DFT results

1. YAg2ScSe4 (#10): r2SCAN energy above hull 49 meV/atom, cohesive energy 4.31 eV/atom, density 5.97 g/cm³
2. CuAl2 (Pnma): r2SCAN interband ε2 (0.5 eV) 94, interband ε2 (0.75 eV) 69, interband ε2 (1 eV) 45, interband ε2 (1.25 eV) 30, interband ε2 (1.5 eV) 34, interband ε2 (2 eV) 27
3. Ca2Rh4InGa3 (#115): r2SCAN (remark: metallic, and in good metals electrons carry most of the heat) bulk over shear modulus 4.04, longitudinal sound speed 4.50 km/s, transverse sound speed 1.94 km/s, mean sound speed 2.19 km/s, Debye temperature 245 K, minimum lattice thermal conductivity 0.66 W/(m K)
4. TaMnCoGa (F-43m): r2SCAN mean electron effective mass 1.70 electron masses
5. Ca3LaPt8 (#156): r2SCAN plasma frequency 2.84 eV, rms Fermi velocity 3.19 ×10⁵ m/s, resistivity times mean free path 21.8 ×10⁻¹⁶ Ω m², lowest plasma frequency 2.06 eV, highest plasma frequency 3.16 eV, resistivity times mean free path along best axis 18.3 ×10⁻¹⁶ Ω m²
6. Sc3MoC4 (#71): r2SCAN resistivity times mean free path along worst axis 44.9 ×10⁻¹⁶ Ω m²
7. K2Be2Si3O9 (#14): r2SCAN electrons per atom (filled shells, K 3p) 6.0, band centre from the valence band top (filled shells, K 3p) -11.17 eV, electrons per atom (filled shells, Si 3p) 0.9, band centre from the valence band top (filled shells, Si 3p) -4.42 eV, electrons per atom (filled shells, O 2p) 5.2, band centre from the valence band top (filled shells, O 2p) -2.62 eV
8. rock-salt InN (#225): r2SCAN mean Bader basin volume (In) 12.2 Å³, mean Bader basin volume (N) 13.0 Å³